Computed values

According to DFT-r2SCAN, CaSnTi2O6 (space group Amm2) (remark: doubtful) has an electron effective mass of 1.37 electron masses.
At the TM level, Y4AsSbBi2 (space group P2/m) shows a density of states within about 0.2 eV of the Fermi level of 0.150 states/eV per atom.
According to PET-OMat-S (machine-learned potential), PtB (space group P63/mmc) has a lowest optical phonon at the zone centre (negative if imaginary) of 115.5 cm⁻¹.
According to DFT-PBEsol, Ta4TiC2N3 (space group P3m1) has an elastic constant C13 of 122.3 GPa, an elastic constant C33 of 816.2 GPa, an elastic constant C44 of 128.3 GPa, a largest spin moment on one atom of 0.311 μB, a Poisson's ratio (Hill average) of 0.256 and a longitudinal speed of sound in a polycrystal of 6.583 km/s.
At the MACE-MPA-0 (machine-learned potential) level, Al2In2GaN5 (space group R-3m) shows a bulk modulus of 207 GPa.
At the DFT-PBEsol level, MgZnTe2 (space group R3m) (+0.75% biaxial strain in the (0001) plane) shows an energy relative to the unstrained cell of 0.609 meV/atom and a mean in-plane stress, positive in tension of 0.570 GPa.
According to HISS+SOC, Ca2SnTe3 (space group Immm) (-2% uniaxial strain parallel to [010]) has a calculated smallest direct gap of 1.575 eV.
According to DFT-r2SCAN, CsKNa2Te2 (space group P4mm) has a hole mass (harmonic mean over directions) of 1.036 m_e.
At the AM05 level, CrAu5 (space group Cmmm) (cell parameters taken from WAu5) shows a density of states within about 0.2 eV of the Fermi level of 0.363 states/eV per atom, a spin polarisation near the Fermi level of 1.96 % and a largest spin moment on one atom of 3.838 μB.
According to DFT-PBEsol, Li4SrSb2 (space group R-3m) has an elastic Debye temperature of 309.6 K.
According to PET-OMat-S (machine-learned potential), SbCu (space group P6_3/mmc) has a volume of 19.7 Å³ per atom.
According to DFT-HSE06, ReIr3 (space group P6_3/mmc) has a lowest optical phonon at the zone centre (negative if imaginary) of 93.30 cm⁻¹.
According to PET-MAD-S 1.6 (machine-learned potential), Sr2PoS (space group P4/mmm) has an energy of mixing from SrPo and SrS in the Fm-3m structure of 145.0 meV/atom.
According to DFT-HSE06, Ba2CuZn (space group R3m) (pressure: 3 GPa) (remark: without LO-TO splitting) has a highest zone-center phonon of 167 cm⁻¹.
According to vdW-DF-cx, LiRhS2 (space group P-3m1) has a hole mass (harmonic mean over directions) of 1.209 m_e.
At the DFT-PBEsol level, La2ZnO2 (space group I4/mmm) shows a formation energy of -2.32 eV per atom.